DFT results

formula  case  method  remark  C_Q (e²qQ/h) of ⁷¹Ga [MHz]  EFG asymmetry parameter η
amorphous InGaZnO4 of low density (5.24 g/cm³)  Ga atom (bonded to 4 O; 3.65 Å from the defect) at an O vacancy holding one H (charge -1; as H on metal; the missing O was bonded to 2 Ga and 1 Zn; nearest metals Zn at 1.5 Å, Ga at 1.7 Å, Ga at 2.1 Å, In at 3.3 Å and In at 3.8 Å)  r²SCAN  such values missed their lab check; a learned potential made the glass; metals trap two of the electrons, and in HSE06 such forms are almost never as stable as charge +1  17.6  0.56
amorphous form of Ga2O3  Ga atom (bonded to 5 O; 2.94 Å from the defect) at interstitial H (charge -1; as H on metal; nearest metals Ga at 1.5 Å, Ga at 2.9 Å, Ga at 2.9 Å, Ga at 3.0 Å and Ga at 3.3 Å)  r²SCAN  such values missed their lab check; a learned potential made the glass; usually not the lowest form at this charge; the sign means little, as η is near 1  -12.4  0.99